Computed values

Al7InP3As2Sb3 (space group Pm)
functional: vdW-DF-C09
remark: doubtful: it includes the strain energy of another functional's geometry
energy of mixing from In8P3As2Sb3 and Al8P3As2Sb3 in the Pm structure: 11.04 meV/atom